Relaxed structures from a DFT study of MgCp2 adsorbed on fluorinated rutile TiO2(110), with 5.2 terminal F and 5.2 bridging F per nm²

They can include metastable forms and reference structures, such as a clean host or a free molecule. Learned potentials proposed many of the starting structures, and made any amorphous part.

A slab (C10F12H22MgO72Ti36), relaxed in r2SCAN+rVV10 with the first 54 atoms held:
153
Lattice="10.9719 0 0 3.3121 10.4601 0 0 0 32" pbc="T T F"
H 0.694 0.504 5
H 3.074 2.247 5
H 5.455 3.991 5
H 7.835 5.734 5
H 10.216 7.477 5
H 12.597 9.221 5
H 6.2 1.511 5.433
O 2.484 1.582 5.391
O 4.865 3.325 5.391
H 8.581 3.255 5.433
H 10.962 4.998 5.433
O 7.245 5.068 5.391
H 2.371 6.741 5.433
O 9.626 6.812 5.391
H 4.751 8.485 5.433
O 12.007 8.555 5.391
H 7.132 10.228 5.433
O 3.415 10.299 5.391
O 6.676 0.872 6.001
O 9.057 2.615 6.001
O 11.438 4.358 6.001
O 2.846 6.102 6.001
O 5.227 7.845 6.001
O 7.608 9.588 6.001
Ti 0 0 7.27
Ti 5.486 0 7.27
O 9.032 0.152 7.27
O 4.321 1.591 7.27
Ti 2.381 1.743 7.27
Ti 7.867 1.743 7.27
O 11.413 1.895 7.27
O 6.701 3.335 7.27
Ti 4.761 3.487 7.27
Ti 10.247 3.487 7.27
O 2.821 3.639 7.27
O 9.082 5.078 7.27
Ti 1.656 5.23 7.27
Ti 7.142 5.23 7.27
O 5.202 5.382 7.27
O 11.463 6.821 7.27
Ti 4.037 6.973 7.27
Ti 9.523 6.973 7.27
O 7.583 7.125 7.27
O 2.871 8.565 7.27
Ti 6.417 8.717 7.27
Ti 11.903 8.717 7.27
O 9.963 8.869 7.27
O 5.252 10.308 7.27
O 6.676 0.872 8.538
O 9.057 2.615 8.538
O 11.438 4.358 8.538
O 2.846 6.102 8.538
O 5.227 7.845 8.538
O 7.608 9.588 8.538
O 2.397 1.732 9.302
O 4.776 3.474 9.302
O 7.163 5.222 9.304
O 9.542 6.964 9.305
O 11.929 8.712 9.304
O 3.334 10.453 9.303
O 8.624 0.722 10.539
Ti 1.205 0.861 10.5
Ti 6.689 0.861 10.476
O 4.757 1.004 10.547
O 11.005 2.464 10.54
Ti 3.637 2.642 10.544
Ti 9.069 2.604 10.474
O 7.138 2.746 10.548
O 2.412 4.207 10.538
Ti 11.452 4.349 10.474
O 4.792 5.952 10.538
Ti 2.86 6.092 10.475
Ti 8.348 6.092 10.534
O 11.902 6.235 10.548
O 7.173 7.697 10.541
Ti 5.238 7.835 10.474
O 3.311 7.98 10.548
O 9.555 9.44 10.538
Ti 7.621 9.58 10.473
Ti 5.99 4.364 10.635
O 9.521 4.49 10.551
Ti 10.707 7.818 10.634
Ti 13.06 9.541 10.552
O 5.689 9.723 10.55
O 4.774 3.477 11.841
O 7.155 5.222 11.843
O 9.542 6.97 11.844
O 11.924 8.713 11.845
O 2.392 1.732 11.851
O 3.336 10.457 11.857
O 6.691 0.858 12.526
O 9.063 2.601 12.517
O 11.459 4.357 12.517
O 2.863 6.096 12.525
O 5.238 7.828 12.519
O 7.634 9.58 12.519
Ti 2.427 1.726 13.74
Ti 7.868 1.747 13.71
Ti 10.289 3.441 13.685
Ti 1.668 5.23 13.71
Ti 4.076 6.926 13.714
Ti 6.441 8.7 13.683
Ti 8.844 10.413 13.717
O 9.039 0.165 13.828
O 4.345 1.56 13.83
O 11.405 1.921 13.784
O 6.73 3.294 13.815
O 2.822 3.65 13.816
O 9.115 5.048 13.811
O 5.194 5.395 13.814
O 11.506 6.792 13.819
O 7.584 7.137 13.807
O 2.91 8.545 13.84
O 9.967 8.89 13.819
O 5.292 10.27 13.807
Ti 3.322 10.43 13.752
Ti 7.182 5.217 13.923
Ti 9.544 6.937 13.924
Ti 4.768 3.465 13.953
Ti 11.937 8.712 13.957
F 6.69 0.862 15.044
F 9.071 2.61 15.026
F 11.451 4.348 15.029
F 2.863 6.091 15.041
F 5.252 7.827 15.028
F 7.619 9.574 15.034
F 0.087 0.095 15.697
F 2.302 1.731 15.679
F 4.773 3.481 15.715
F 7.152 5.213 15.686
F 9.544 6.972 15.687
F 11.917 8.715 15.721
H 5.529 9.358 16.576
H 10.162 3.457 16.932
Mg 1.123 1.049 17.04
C 5.698 9.659 17.599
H 7.814 10.315 17.581
C 10.678 2.873 17.674
H 1.661 3.963 17.874
C 6.927 10.068 18.148
H 9.209 1.3 18.184
C 1.016 3.162 18.205
C 10.176 1.755 18.339
H 3.852 8.928 18.607
C 4.829 9.388 18.681
C 1.297 2.23 19.204
C 11.149 1.356 19.313
C 6.818 10.062 19.573
H 2.2 2.171 19.791
C 5.551 9.65 19.905
H 10.984 0.632 20.094
H 7.6 10.353 20.258
H 5.142 9.551 20.899

A slab (C10F12H22MgO72Ti36), relaxed in r2SCAN+rVV10 with the first 54 atoms held:
153
Lattice="10.9719 0 0 3.3121 10.4601 0 0 0 32" pbc="T T F"
H 0.694 0.504 5
H 3.074 2.247 5
H 5.455 3.991 5
H 7.835 5.734 5
H 10.216 7.477 5
H 12.597 9.221 5
H 6.2 1.511 5.433
O 2.484 1.582 5.391
O 4.865 3.325 5.391
H 8.581 3.255 5.433
H 10.962 4.998 5.433
O 7.245 5.068 5.391
H 2.371 6.741 5.433
O 9.626 6.812 5.391
H 4.751 8.485 5.433
O 12.007 8.555 5.391
H 7.132 10.228 5.433
O 3.415 10.299 5.391
O 6.676 0.872 6.001
O 9.057 2.615 6.001
O 11.438 4.358 6.001
O 2.846 6.102 6.001
O 5.227 7.845 6.001
O 7.608 9.588 6.001
Ti 0 0 7.27
Ti 5.486 0 7.27
O 9.032 0.152 7.27
O 4.321 1.591 7.27
Ti 2.381 1.743 7.27
Ti 7.867 1.743 7.27
O 11.413 1.895 7.27
O 6.701 3.335 7.27
Ti 4.761 3.487 7.27
Ti 10.247 3.487 7.27
O 2.821 3.639 7.27
O 9.082 5.078 7.27
Ti 1.656 5.23 7.27
Ti 7.142 5.23 7.27
O 5.202 5.382 7.27
O 11.463 6.821 7.27
Ti 4.037 6.973 7.27
Ti 9.523 6.973 7.27
O 7.583 7.125 7.27
O 2.871 8.565 7.27
Ti 6.417 8.717 7.27
Ti 11.903 8.717 7.27
O 9.963 8.869 7.27
O 5.252 10.308 7.27
O 6.676 0.872 8.538
O 9.057 2.615 8.538
O 11.438 4.358 8.538
O 2.846 6.102 8.538
O 5.227 7.845 8.538
O 7.608 9.588 8.538
O 2.397 1.732 9.302
O 4.776 3.474 9.302
O 7.163 5.222 9.305
O 9.542 6.964 9.305
O 11.929 8.713 9.304
O 3.334 10.453 9.304
O 8.624 0.722 10.539
Ti 1.208 0.863 10.501
Ti 6.69 0.862 10.476
O 4.757 1.004 10.547
O 11.005 2.464 10.54
Ti 3.64 2.644 10.544
Ti 9.069 2.605 10.474
O 7.138 2.747 10.548
O 2.412 4.208 10.538
Ti 11.453 4.35 10.474
O 4.792 5.952 10.538
Ti 2.86 6.093 10.475
Ti 8.351 6.094 10.533
O 11.902 6.235 10.548
O 7.173 7.697 10.541
Ti 5.239 7.836 10.474
O 3.311 7.98 10.548
O 9.555 9.44 10.538
Ti 7.622 9.581 10.473
Ti 5.993 4.367 10.636
O 9.521 4.49 10.55
Ti 10.71 7.82 10.636
Ti 13.063 9.544 10.55
O 5.689 9.723 10.55
O 4.774 3.477 11.841
O 7.155 5.222 11.843
O 9.542 6.971 11.844
O 11.924 8.713 11.845
O 2.391 1.732 11.851
O 3.335 10.458 11.857
O 6.69 0.859 12.526
O 9.063 2.602 12.517
O 11.458 4.359 12.517
O 2.863 6.097 12.525
O 5.238 7.829 12.519
O 7.633 9.581 12.52
Ti 2.424 1.736 13.741
Ti 7.864 1.753 13.71
Ti 10.287 3.445 13.685
Ti 1.661 5.239 13.71
Ti 4.076 6.927 13.714
Ti 6.433 8.709 13.684
Ti 8.841 10.417 13.717
O 9.038 0.165 13.827
O 4.343 1.561 13.831
O 11.405 1.922 13.784
O 6.73 3.294 13.814
O 2.822 3.65 13.816
O 9.114 5.049 13.811
O 5.193 5.396 13.814
O 11.506 6.792 13.818
O 7.585 7.138 13.809
O 2.909 8.546 13.84
O 9.966 8.891 13.82
O 5.292 10.269 13.807
Ti 3.318 10.432 13.752
Ti 7.181 5.222 13.923
Ti 9.537 6.943 13.924
Ti 4.766 3.467 13.953
Ti 11.936 8.716 13.957
F 6.689 0.863 15.044
F 9.07 2.61 15.026
F 11.452 4.349 15.029
F 2.863 6.092 15.041
F 5.252 7.827 15.028
F 7.619 9.574 15.034
F 0.085 0.096 15.695
F 2.298 1.732 15.68
F 4.774 3.482 15.715
F 7.151 5.21 15.686
F 9.549 6.971 15.688
F 11.916 8.713 15.721
H 5.531 9.371 16.566
H 10.164 3.472 16.931
Mg 1.116 1.053 17.04
C 5.69 9.661 17.593
H 7.809 10.309 17.603
C 10.673 2.88 17.672
H 1.659 3.96 17.894
H 9.194 1.311 18.162
C 1.008 3.16 18.215
C 6.915 10.06 18.158
C 10.161 1.761 18.326
H 3.831 8.928 18.574
C 4.808 9.383 18.663
C 1.277 2.221 19.21
C 11.125 1.351 19.305
C 6.791 10.042 19.582
H 2.175 2.154 19.804
C 5.518 9.632 19.897
H 10.952 0.621 20.079
H 7.566 10.324 20.278
H 5.099 9.525 20.886

A slab (C10F12H22MgO72Ti36, net moment 2 μB), relaxed in r2SCAN+rVV10 with the first 54 atoms held:
153
Lattice="10.9719 0 0 3.3121 10.4601 0 0 0 32" pbc="T T F"
H 0.694 0.504 5
H 3.074 2.247 5
H 5.455 3.991 5
H 7.835 5.734 5
H 10.216 7.477 5
H 12.597 9.221 5
H 6.2 1.511 5.433
O 2.484 1.582 5.391
O 4.865 3.325 5.391
H 8.581 3.255 5.433
H 10.962 4.998 5.433
O 7.245 5.068 5.391
H 2.371 6.741 5.433
O 9.626 6.812 5.391
H 4.751 8.485 5.433
O 12.007 8.555 5.391
H 7.132 10.228 5.433
O 3.415 10.299 5.391
O 6.676 0.872 6.001
O 9.057 2.615 6.001
O 11.438 4.358 6.001
O 2.846 6.102 6.001
O 5.227 7.845 6.001
O 7.608 9.588 6.001
Ti 0 0 7.27
Ti 5.486 0 7.27
O 9.032 0.152 7.27
O 4.321 1.591 7.27
Ti 2.381 1.743 7.27
Ti 7.867 1.743 7.27
O 11.413 1.895 7.27
O 6.701 3.335 7.27
Ti 4.761 3.487 7.27
Ti 10.247 3.487 7.27
O 2.821 3.639 7.27
O 9.082 5.078 7.27
Ti 1.656 5.23 7.27
Ti 7.142 5.23 7.27
O 5.202 5.382 7.27
O 11.463 6.821 7.27
Ti 4.037 6.973 7.27
Ti 9.523 6.973 7.27
O 7.583 7.125 7.27
O 2.871 8.565 7.27
Ti 6.417 8.717 7.27
Ti 11.903 8.717 7.27
O 9.963 8.869 7.27
O 5.252 10.308 7.27
O 6.676 0.872 8.538
O 9.057 2.615 8.538
O 11.438 4.358 8.538
O 2.846 6.102 8.538
O 5.227 7.845 8.538
O 7.608 9.588 8.538
O 2.406 1.737 9.303
O 4.785 3.478 9.303
O 7.159 5.217 9.304
O 9.538 6.959 9.304
O 11.924 8.707 9.305
O 3.332 10.449 9.305
O 8.622 0.724 10.538
Ti 6.69 0.861 10.471
O 11.004 2.467 10.535
Ti 3.546 2.575 10.549
Ti 9.072 2.605 10.471
O 2.414 4.21 10.534
Ti 11.451 4.35 10.471
Ti 5.976 4.352 10.503
O 4.794 5.951 10.538
Ti 2.86 6.09 10.469
O 7.172 7.694 10.535
Ti 5.243 7.835 10.469
O 9.553 9.438 10.536
Ti 7.621 9.578 10.471
Ti 13.116 9.581 10.54
Ti 1.19 0.851 10.627
O 4.76 1.004 10.552
O 7.139 2.748 10.553
O 9.519 4.49 10.551
Ti 8.4 6.129 10.557
O 11.9 6.233 10.55
Ti 10.754 7.854 10.625
O 3.312 7.976 10.553
O 5.692 9.721 10.551
O 2.398 1.745 11.841
O 4.777 3.489 11.85
O 9.53 6.969 11.844
O 11.914 8.711 11.842
O 3.329 10.459 11.841
O 7.149 5.225 11.855
O 6.691 0.847 12.519
O 9.087 2.603 12.517
O 11.459 4.346 12.524
O 2.856 6.086 12.518
O 5.253 7.839 12.52
O 7.626 9.569 12.527
Ti 5.479 0.02 13.707
Ti 7.843 1.787 13.69
Ti 4.738 3.515 13.748
Ti 10.247 3.502 13.703
Ti 12.602 5.274 13.712
Ti 4.014 7.015 13.679
Ti 6.399 8.76 13.713
O 9.033 0.164 13.816
O 4.354 1.559 13.804
O 11.42 1.914 13.822
O 6.741 3.289 13.763
O 2.832 3.653 13.835
O 9.113 5.044 13.81
Ti 7.142 5.261 13.761
O 5.2 5.399 13.81
O 11.489 6.783 13.804
O 7.577 7.125 13.847
O 2.905 8.534 13.787
O 9.956 8.876 13.827
O 5.294 10.28 13.806
Ti 10.954 0.027 13.919
Ti 2.387 1.762 13.947
Ti 11.89 8.754 13.919
Ti 9.515 6.983 13.954
F 6.695 0.861 15.021
F 9.078 2.604 15.017
F 11.457 4.349 15.035
F 2.858 6.101 15.021
F 5.232 7.843 15.024
F 7.622 9.579 15.037
F 2.418 1.729 15.71
F 4.896 3.474 15.666
F 7.11 5.079 15.682
F 9.552 6.936 15.713
F 11.941 8.68 15.678
F 3.348 10.429 15.679
H 4.843 6.072 16.434
H 8.097 1.687 16.996
Mg 6.135 4.066 17.064
C 4.712 5.926 17.494
H 3.083 4.425 17.608
C 7.529 2.272 17.701
H 5.623 1.138 17.87
C 3.747 5.12 18.106
C 6.237 1.97 18.181
H 8.946 3.912 18.239
C 7.986 3.435 18.379
H 6.039 7.493 18.354
C 5.285 6.733 18.508
C 5.89 2.947 19.156
C 6.97 3.85 19.274
C 3.75 5.415 19.53
H 4.983 2.959 19.74
C 4.678 6.391 19.762
H 7.021 4.695 19.944
H 3.124 4.928 20.262
H 4.931 6.825 20.718

A slab (C10F12H22MgO72Ti36, net moment 2 μB), relaxed in r2SCAN+rVV10 with the first 54 atoms held:
153
Lattice="10.9719 0 0 3.3121 10.4601 0 0 0 32" pbc="T T F"
H 0.694 0.504 5
H 3.074 2.247 5
H 5.455 3.991 5
H 7.835 5.734 5
H 10.216 7.477 5
H 12.597 9.221 5
H 6.2 1.511 5.433
O 2.484 1.582 5.391
O 4.865 3.325 5.391
H 8.581 3.255 5.433
H 10.962 4.998 5.433
O 7.245 5.068 5.391
H 2.371 6.741 5.433
O 9.626 6.812 5.391
H 4.751 8.485 5.433
O 12.007 8.555 5.391
H 7.132 10.228 5.433
O 3.415 10.299 5.391
O 6.676 0.872 6.001
O 9.057 2.615 6.001
O 11.438 4.358 6.001
O 2.846 6.102 6.001
O 5.227 7.845 6.001
O 7.608 9.588 6.001
Ti 0 0 7.27
Ti 5.486 0 7.27
O 9.032 0.152 7.27
O 4.321 1.591 7.27
Ti 2.381 1.743 7.27
Ti 7.867 1.743 7.27
O 11.413 1.895 7.27
O 6.701 3.335 7.27
Ti 4.761 3.487 7.27
Ti 10.247 3.487 7.27
O 2.821 3.639 7.27
O 9.082 5.078 7.27
Ti 1.656 5.23 7.27
Ti 7.142 5.23 7.27
O 5.202 5.382 7.27
O 11.463 6.821 7.27
Ti 4.037 6.973 7.27
Ti 9.523 6.973 7.27
O 7.583 7.125 7.27
O 2.871 8.565 7.27
Ti 6.417 8.717 7.27
Ti 11.903 8.717 7.27
O 9.963 8.869 7.27
O 5.252 10.308 7.27
O 6.676 0.872 8.538
O 9.057 2.615 8.538
O 11.438 4.358 8.538
O 2.846 6.102 8.538
O 5.227 7.845 8.538
O 7.608 9.588 8.538
O 2.4 1.733 9.305
O 4.787 3.481 9.303
O 7.166 5.222 9.303
O 9.54 6.961 9.304
O 11.918 8.703 9.304
O 3.333 10.451 9.305
O 8.621 0.722 10.536
Ti 1.214 0.865 10.539
Ti 6.69 0.862 10.471
O 11.003 2.467 10.539
Ti 9.071 2.605 10.471
O 2.413 4.211 10.536
Ti 5.928 4.319 10.548
Ti 11.454 4.349 10.471
O 4.795 5.954 10.535
Ti 2.86 6.094 10.471
Ti 8.357 6.096 10.506
O 7.175 7.695 10.538
Ti 5.241 7.833 10.469
O 9.553 9.438 10.536
Ti 7.624 9.579 10.469
O 4.761 1.004 10.551
Ti 3.572 2.595 10.63
O 7.141 2.748 10.552
O 9.52 4.492 10.553
O 11.9 6.234 10.551
Ti 10.781 7.873 10.556
O 3.31 7.977 10.55
Ti 13.136 9.599 10.627
O 5.692 9.72 10.553
O 2.398 1.742 11.841
O 4.779 3.489 11.841
O 11.912 8.712 11.844
O 3.323 10.454 11.842
O 7.159 5.232 11.851
O 9.529 6.968 11.855
O 6.695 0.853 12.526
O 9.072 2.592 12.519
O 11.467 4.347 12.518
O 2.869 6.09 12.525
O 5.237 7.83 12.519
O 7.633 9.583 12.52
Ti 5.469 0.043 13.712
Ti 7.867 1.755 13.708
Ti 10.225 3.53 13.691
Ti 1.662 5.239 13.705
Ti 4.013 7.016 13.711
Ti 6.402 8.751 13.68
O 9.024 0.161 13.826
O 4.363 1.563 13.805
O 11.415 1.908 13.817
O 6.735 3.303 13.806
O 2.829 3.659 13.822
O 9.123 5.033 13.768
Ti 7.12 5.253 13.751
O 5.213 5.396 13.836
O 11.493 6.788 13.813
Ti 9.527 7.003 13.763
O 7.58 7.144 13.809
O 2.9 8.526 13.805
O 9.959 8.869 13.846
O 5.286 10.278 13.79
Ti 10.965 0.035 13.92
Ti 2.365 1.766 13.921
Ti 4.772 3.503 13.949
Ti 11.897 8.722 13.953
F 6.691 0.863 15.037
F 9.075 2.604 15.022
F 11.46 4.348 15.018
F 2.867 6.094 15.036
F 5.243 7.844 15.024
F 7.615 9.588 15.024
F 2.417 1.717 15.68
F 4.797 3.469 15.711
F 7.277 5.221 15.669
F 9.483 6.833 15.684
F 11.932 8.684 15.714
F 3.345 10.426 15.68
H 7.291 7.891 16.481
H 10.451 3.416 16.98
Mg 8.511 5.816 17.068
H 5.264 6.475 17.515
C 7.12 7.687 17.526
C 9.911 4.018 17.691
H 7.985 2.915 17.915
C 6.016 7.019 18.071
C 8.619 3.739 18.208
H 11.362 5.635 18.178
C 10.398 5.174 18.34
H 8.669 8.946 18.513
C 7.798 8.31 18.599
C 8.308 4.726 19.175
C 9.406 5.612 19.262
C 6.032 7.209 19.507
H 7.402 4.778 19.76
C 7.108 7.988 19.823
H 9.502 6.443 19.944
H 5.315 6.784 20.193
H 7.413 8.301 20.809

A slab (C10F12H22MgO72Ti36, net moment 0.8 μB), relaxed in r2SCAN+rVV10 with the first 54 atoms held:
153
Lattice="10.9719 0 0 3.3121 10.4601 0 0 0 32" pbc="T T F"
H 0.694 0.504 5
H 3.074 2.247 5
H 5.455 3.991 5
H 7.835 5.734 5
H 10.216 7.477 5
H 12.597 9.221 5
H 6.2 1.511 5.433
O 2.484 1.582 5.391
O 4.865 3.325 5.391
H 8.581 3.255 5.433
H 10.962 4.998 5.433
O 7.245 5.068 5.391
H 2.371 6.741 5.433
O 9.626 6.812 5.391
H 4.751 8.485 5.433
O 12.007 8.555 5.391
H 7.132 10.228 5.433
O 3.415 10.299 5.391
O 6.676 0.872 6.001
O 9.057 2.615 6.001
O 11.438 4.358 6.001
O 2.846 6.102 6.001
O 5.227 7.845 6.001
O 7.608 9.588 6.001
Ti 0 0 7.27
Ti 5.486 0 7.27
O 9.032 0.152 7.27
O 4.321 1.591 7.27
Ti 2.381 1.743 7.27
Ti 7.867 1.743 7.27
O 11.413 1.895 7.27
O 6.701 3.335 7.27
Ti 4.761 3.487 7.27
Ti 10.247 3.487 7.27
O 2.821 3.639 7.27
O 9.082 5.078 7.27
Ti 1.656 5.23 7.27
Ti 7.142 5.23 7.27
O 5.202 5.382 7.27
O 11.463 6.821 7.27
Ti 4.037 6.973 7.27
Ti 9.523 6.973 7.27
O 7.583 7.125 7.27
O 2.871 8.565 7.27
Ti 6.417 8.717 7.27
Ti 11.903 8.717 7.27
O 9.963 8.869 7.27
O 5.252 10.308 7.27
O 6.676 0.872 8.538
O 9.057 2.615 8.538
O 11.438 4.358 8.538
O 2.846 6.102 8.538
O 5.227 7.845 8.538
O 7.608 9.588 8.538
O 2.405 1.734 9.29
O 4.784 3.478 9.291
O 7.165 5.221 9.291
O 9.546 6.965 9.29
O 11.926 8.707 9.29
O 3.335 10.451 9.291
O 8.621 0.723 10.534
Ti 6.686 0.853 10.482
O 4.762 1 10.548
O 11 2.465 10.535
Ti 9.059 2.605 10.484
O 7.141 2.743 10.548
O 2.409 4.208 10.534
Ti 11.445 4.338 10.482
O 9.521 4.486 10.548
O 4.79 5.953 10.534
Ti 2.852 6.085 10.48
O 11.902 6.228 10.548
O 7.171 7.696 10.534
Ti 5.231 7.832 10.477
O 3.311 7.972 10.547
O 9.553 9.44 10.534
Ti 7.615 9.573 10.48
O 5.692 9.716 10.547
Ti 1.16 0.828 10.577
Ti 3.545 2.568 10.569
Ti 5.923 4.317 10.576
Ti 8.302 6.06 10.575
Ti 10.687 7.798 10.571
Ti 13.066 9.546 10.574
O 2.397 1.735 11.832
O 4.779 3.48 11.833
O 7.158 5.224 11.834
O 9.539 6.965 11.832
O 11.921 8.71 11.832
O 3.33 10.451 11.834
O 6.704 0.859 12.524
O 9.078 2.598 12.528
O 11.453 4.337 12.525
O 2.864 6.082 12.519
O 5.247 7.829 12.518
O 7.632 9.574 12.518
Ti 7.93 1.671 13.715
Ti 10.307 3.412 13.714
Ti 1.713 5.152 13.703
Ti 4.095 6.9 13.691
Ti 6.48 8.646 13.69
Ti 8.866 10.389 13.702
O 9.039 0.166 13.8
O 4.362 1.553 13.802
O 11.411 1.903 13.799
O 6.742 3.299 13.815
O 2.819 3.649 13.785
O 9.116 5.038 13.814
O 5.2 5.397 13.783
O 11.5 6.78 13.802
O 7.583 7.142 13.783
O 2.911 8.521 13.8
O 9.968 8.884 13.785
O 5.294 10.267 13.799
Ti 2.435 1.681 13.889
Ti 4.816 3.422 13.89
Ti 7.191 5.172 13.901
Ti 9.577 6.908 13.889
Ti 11.956 8.652 13.89
Ti 3.367 10.395 13.903
F 6.695 0.855 15.026
F 9.077 2.6 15.033
F 11.459 4.344 15.026
F 2.865 6.085 15.016
F 5.248 7.83 15.027
F 7.63 9.575 15.014
F 2.39 1.741 15.658
F 4.752 3.517 15.657
F 7.116 5.282 15.667
F 9.513 7.001 15.657
F 11.918 8.717 15.659
F 3.345 10.431 15.672
H 4.301 5.468 17.024
H 2.712 7.676 17
H 7.801 8.028 17.007
H 6.18 10.215 16.989
C 4.006 6.057 17.88
C 3.166 7.22 17.867
C 7.338 8.492 17.864
C 6.484 9.646 17.855
Mg 5.254 7.852 18.637
C 4.353 5.784 19.221
C 3.002 7.649 19.197
C 7.503 8.083 19.206
C 6.137 9.938 19.187
H 2.204 0.298 19.514
H 8.1 7.248 19.542
H 13.383 8.493 19.521
H 4.968 4.963 19.559
C 3.731 6.759 20.042
C 6.77 8.975 20.03
H 3.786 6.813 21.119
H 6.71 8.941 21.108

A slab (C10F12H22MgO72Ti36, net moment 2 μB), relaxed in r2SCAN+rVV10 with the first 54 atoms held:
153
Lattice="10.9719 0 0 3.3121 10.4601 0 0 0 32" pbc="T T F"
H 0.694 0.504 5
H 3.074 2.247 5
H 5.455 3.991 5
H 7.835 5.734 5
H 10.216 7.477 5
H 12.597 9.221 5
H 6.2 1.511 5.433
O 2.484 1.582 5.391
O 4.865 3.325 5.391
H 8.581 3.255 5.433
H 10.962 4.998 5.433
O 7.245 5.068 5.391
H 2.371 6.741 5.433
O 9.626 6.812 5.391
H 4.751 8.485 5.433
O 12.007 8.555 5.391
H 7.132 10.228 5.433
O 3.415 10.299 5.391
O 6.676 0.872 6.001
O 9.057 2.615 6.001
O 11.438 4.358 6.001
O 2.846 6.102 6.001
O 5.227 7.845 6.001
O 7.608 9.588 6.001
Ti 0 0 7.27
Ti 5.486 0 7.27
O 9.032 0.152 7.27
O 4.321 1.591 7.27
Ti 2.381 1.743 7.27
Ti 7.867 1.743 7.27
O 11.413 1.895 7.27
O 6.701 3.335 7.27
Ti 4.761 3.487 7.27
Ti 10.247 3.487 7.27
O 2.821 3.639 7.27
O 9.082 5.078 7.27
Ti 1.656 5.23 7.27
Ti 7.142 5.23 7.27
O 5.202 5.382 7.27
O 11.463 6.821 7.27
Ti 4.037 6.973 7.27
Ti 9.523 6.973 7.27
O 7.583 7.125 7.27
O 2.871 8.565 7.27
Ti 6.417 8.717 7.27
Ti 11.903 8.717 7.27
O 9.963 8.869 7.27
O 5.252 10.308 7.27
O 6.676 0.872 8.538
O 9.057 2.615 8.538
O 11.438 4.358 8.538
O 2.846 6.102 8.538
O 5.227 7.845 8.538
O 7.608 9.588 8.538
O 2.396 1.729 9.308
O 4.777 3.472 9.31
O 7.169 5.225 9.307
O 9.541 6.963 9.324
O 11.923 8.706 9.312
O 3.336 10.452 9.315
O 8.627 0.721 10.543
Ti 1.17 0.832 10.539
Ti 6.686 0.869 10.471
O 11.007 2.46 10.543
Ti 3.582 2.599 10.477
Ti 9.075 2.598 10.47
O 2.416 4.2 10.536
Ti 6.041 4.401 10.525
Ti 11.446 4.354 10.468
O 4.794 5.945 10.53
Ti 2.867 6.081 10.466
O 7.175 7.695 10.547
Ti 5.235 7.84 10.463
O 9.556 9.44 10.542
Ti 7.628 9.573 10.467
O 4.755 1.012 10.552
O 7.134 2.751 10.551
O 9.519 4.492 10.562
Ti 8.383 6.118 10.627
O 11.902 6.234 10.558
Ti 10.717 7.824 10.601
O 3.309 7.978 10.556
Ti 13.052 9.534 10.569
O 5.688 9.725 10.556
O 7.14 5.219 11.848
O 11.922 8.717 11.849
O 2.403 1.74 11.859
O 4.765 3.487 11.85
O 9.539 6.972 11.861
O 3.337 10.458 11.86
O 6.697 0.859 12.531
O 9.068 2.602 12.528
O 11.463 4.345 12.527
O 2.871 6.077 12.527
O 5.245 7.813 12.52
O 7.637 9.582 12.523
Ti 7.872 1.746 13.723
Ti 4.776 3.483 13.659
Ti 10.263 3.471 13.713
Ti 12.625 5.24 13.711
Ti 4.043 6.974 13.711
Ti 6.436 8.71 13.684
Ti 8.828 10.444 13.727
O 9.046 0.17 13.844
O 4.363 1.574 13.838
Ti 2.412 1.75 13.755
O 11.414 1.911 13.814
O 6.718 3.293 13.834
O 9.114 5.042 13.826
O 11.499 6.785 13.825
O 7.58 7.133 13.832
O 2.914 8.535 13.815
O 9.965 8.886 13.842
O 5.296 10.263 13.826
Ti 14.281 10.457 13.773
O 2.836 3.647 13.871
Ti 7.161 5.224 13.941
O 5.182 5.372 13.88
Ti 9.53 6.958 13.971
Ti 11.916 8.71 13.962
F 5.243 7.838 15.043
F 7.61 9.584 15.043
F 6.697 0.861 15.056
F 9.075 2.61 15.05
F 11.46 4.343 15.051
F 2.853 6.107 15.051
F 0.122 0.002 15.704
F 2.356 1.632 15.707
F 7.157 5.2 15.72
F 9.54 6.961 15.732
F 11.95 8.695 15.723
F 4.809 3.356 15.857
H 4.799 5.273 16.519
Mg 1.667 0.23 16.801
H 2.315 4.311 16.942
C 4.599 4.286 16.948
H 6.855 8.38 17.389
C 3.218 4.2 17.521
C 6.217 9.082 17.906
H 6.595 3.967 17.987
H 4.258 8.011 18.001
C 5.522 4.007 18.092
C 4.852 8.881 18.242
H 4.275 0.339 18.303
C 6.607 10.354 18.398
C 3.348 4.087 18.848
C 4.397 10.029 18.936
C 2.17 0.482 19.032
C 4.777 3.962 19.203
H 3.402 10.179 19.329
H 2.149 1.445 19.519
H 2.542 4.098 19.569
H 5.146 3.865 20.215

The free adsorbate (C10H10Mg), relaxed in r2SCAN+rVV10:
21
C10H10Mg
Mg -0.001 0 0.003
C 0.666 -1.862 1.221
C 1.753 -0.952 1.192
C 2.17 -0.811 -0.156
C 1.34 -1.634 -0.96
C 0.411 -2.283 -0.108
H 0.135 -2.189 2.103
H 2.195 -0.464 2.048
H 2.985 -0.195 -0.507
H 1.412 -1.754 -2.03
H -0.349 -2.986 -0.417
C -1.04 1.88 0.887
C -0.341 2.28 -0.281
C -0.923 1.613 -1.389
C -1.981 0.802 -0.907
C -2.053 0.967 0.5
H -0.844 2.222 1.892
H 0.48 2.979 -0.321
H -0.622 1.716 -2.421
H -2.628 0.179 -1.507
H -2.765 0.492 1.159
